Simulation summary

According to r²SCAN, monoclinic N2 Ti1 Zr1(010) surface (C2/m) (d_slab = 7.8 Å) has a mean NN distance of 2.071 Å, a film thickness t from the outermost nuclear positions of 6.343 Å and a shortest interatomic distance d_min of 1.958 Å.